Calculated properties

fcc Sr
functional: BEEF-vdW
net magnetization: 0.00 μB/atom